DFT results

| Crystal | Symmetry | System | Method | Remark | Substitutional energy [eV] |
|---|---|---|---|---|---|
| HgGeF6 | R-3 | In substituting for Hg, 1 in 4 | PET-OMat-S (machine-learned potential) | - | -2.89 |
| AuGeLa | No. 187 | substitutional Zn impurity at the Ge site (Zn(Ge)), 1 in 12 | PET-OMat-S (machine-learned potential) | - | 0.54 |
| H5PtRb3 | No. 127 | substitutional Au impurity at the Pt site (Au(Pt)), 1 in 4 | DFT-LDA | doubtful: it includes the strain energy of another functional's geometry | 2.20 |
| CdC4N2H4Cl2 | No. 12 | substitutional Br impurity at the Cl site (Br(Cl)), 1 in 4 | r2SCAN meta-GGA | - | 0.32 |
| chalcopyrite CuInS2 | - | substitutional Cr impurity at the In site (Cr(In)), 1 in 8 | PET-OMat-S (machine-learned potential) | - | 0.65 |
| O4SrW | No. 15 | substitutional Co impurity at the W site (Co(W)), 1 in 4 | HSE06 hybrid DFT | - | 9.66 |
| CrRu3 | No. 187 | substitutional W impurity at the Cr site (W(Cr)), 1 in 9 | r2SCAN+rVV10 | - | -0.31 |
| Hf2SSe5Ti | No. 8 | substitutional Br impurity at the Se site (Br(Se)) (site 5 of 5), 1 in 15 | rVV10 | - | -0.71 |
| As2In6N3P | No. 156 | substitutional Zn impurity at the In site (Zn(In)) (site 1 of 6), 1 in 18 | PET-OMat-S (machine-learned potential) | - | -0.06 |
| CoTi4 | No. 87 | substitutional Ir impurity at the Co site (Ir(Co)), 1 in 5 | MS-PBEl | doubtful: it includes the strain energy of another functional's geometry | -1.47 |
| alpha-Co2Si | - | substitutional Sn impurity at the Co site (Sn(Co)) (site 1 of 2), 1 in 16 | DFT (PBEsol) | - | 2.30 |
| Mo2SSe3 | No. 25 | substitutional Cr impurity at the Mo site (Cr(Mo)) (site 3 of 4), 1 in 8 | DFT-LDA | doubtful: it includes the strain energy of another functional's geometry | 0.85 |
| AlZn7 | No. 187 | substitutional In impurity at the Zn site (In(Zn)) (site 3 of 3), 1 in 21 | DFT (PBEsol) | - | 0.65 |
| CoNi3Zr4 | No. 25 | substitutional W impurity at the Zr site (W(Zr)) (next to 4 Co and 3 Ni), 1 in 16 | r2SCAN+SOC | doubtful: it includes the strain energy of another functional's geometry | 1.21 |
| cubic perovskite BaNbO3 | No. 221 | substitutional Zn impurity at the Nb site (Zn(Nb)), 1 in 8 | DFT (PBEsol) | - | 2.26 |
| Al4In3MgSr2 | No. 115 | substitutional Ga impurity at the Al site (Ga(Al)) (site 1 of 3), 1 in 16 | PET-OMat-S (machine-learned potential) | - | -0.18 |